Calculations on the etch step (*O)3Si(OH) + HCl(g) → (*O)3SiCl + H2O(g) (HCl replacing OH) on α-cristobalite SiO2(101) with 4.9 single silanols per nm² (1.63 nm² cell) with HSE06-D3(BJ)//r2SCAN+rVV10 (remark: r2SCAN+rVV10 missed its lab check on barriers) yield an activation energy E$_{a}$, referenced to the adsorbed state of 0.99 eV, a transition-state energy relative to the separated reactants of 0.54 eV, a reverse activation barrier relative to the adsorbed products of 0.71 eV and a maximum energy climb along the path through desorption, from any state to a later one of 0.99 eV. Calculations on Sb on Y's site in cubic Y2O3 [Ia-3] (on the 8a site with 6 O neighbours at a mean 2.28 Å, with the pure elements as reservoirs) with r2SCAN with HSE06 band edges (remark: not checked against measurements) yield a formation energy with the Fermi level at midgap of 6.49 eV and a preferred defect charge q with the electron chemical potential at mid-gap of 2 e. Calculations on the formation of 2 O* from surface-bound O$_{2}$ on the (0001) facet of Ru with an adlayer of 2.5 acetylacetonate ligands per nm² (1.59 nm² cell, acac: acetylacetonate) with rev-vdW-DF2 (remark: not checked against measurements; an adsorbed state may be short-lived) yield a reaction energy for separately adsorbed reactants and products of -3.35 eV. With DFT-LDA, we obtain for a two-dimensional GeSe monolayer with the SnS-type lattice (at +4% strain along the zigzag axis with the other axis held, in a form with the polar displacement turned along the zigzag axis, on the polar form's lattice) (remark: not checked against measurements) an energy referenced to the polar state of -11.86 meV per 4-atom cell.